First-principles data

CuAu-type MgIn, (110)-plane biaxial strain: -1% by DFT-PBE => strain normal to the (110) plane 0.877 %
tetragonal Sr2CoCr2O6 [I4/mmm, #139] by PBE+U => largest spin moment on one atom 3.530 μB
monoclinic InGa7Se4S4 [Cm, #8] by PBE+D3(BJ) => mean electron mass 0.15 m_e
rhombohedral Mg2PI [R3m, #160] by PBE+D3 => volume 30.1 Å³/atom
trigonal SiSSe [P3m1, #156] by PBE+D3(BJ) => lattice constant a 3.372 Å, lattice constant c 5.880 Å, density 3.990 g/cm³, mean distance to the nearest neighbour 2.372 Å, shortest distance from Se to its first shell of neighbours 2.429 Å, longest distance from Se to its first shell of neighbours 2.429 Å; vs experimental value: SiSSe (phase not stated): density = 2.67 g/cm³ (orthorhombic, shock-synthesised, X-ray density)
tetragonal MgSnO2 [P4/nmm, #129] by DFT-r2SCAN => hole mass (harmonic mean over directions) 1.007 m_e
Heusler TiCo2Sn [Fm-3m, #225] by PET-OMat-S (machine-learned potential) => longitudinal speed of sound in a polycrystal 5.744 km/s, transverse speed of sound in a polycrystal 3.281 km/s, elastic Debye temperature 449.6 K
hexagonal SiO2 [P6422, #181], -1.2% uniaxial deformation along [1-100] by Vashishta (force field) => energy relative to the unstrained cell 0.400 meV/atom, uniaxial stress, positive in tension -0.813 GPa
TiSnS3Se [P3m1] by DFT-HSE06 => theoretical band gap 0.80 eV
rutile SnO2 [P42/mnm, #136] by GW (G0W0@PBE) => theoretical band gap 1.93 eV; vs experimental value: band gap = 3.59 eV (rutile)
trigonal Ga3Al3P5As [P3m1, #156], (0001) in-plane biaxial strain of +1%, no out-of-plane cell relaxation by rSCAN => mean electron mass 0.32 m_e
trigonal SrPb2Si2 [P-3m1, #164], at the lattice parameters of SrAl2Si2 by DFT-PBEsol => density of states within about 0.2 eV of the Fermi level 0.477 states/eV per atom, Drude plasma energy (mean over directions) 4.891 eV, resistivity times mean free path, ρλ (mean over directions) 14.71 10⁻¹⁶ Ω m², resistivity times mean free path, ρλ (in the basal plane) 20.59 10⁻¹⁶ Ω m²